Sn3SeS5, sheet by MACE-MPA-0 (machine-learned potential) (remark: doubtful: the cell and its end members may not have kept one structure) -> E_mix (reference: SnSe₂ and SnS₂ sheets of the same type) 0.707 meV per atom
S₅Se₃Sn₄, atomically thin sheet by DFT-LDA (remark: doubtful: the cell and its end members may not have kept one structure) -> E_mix (reference: SnSe₂ and SnS₂ sheets of the same type) 6.167 meV per atom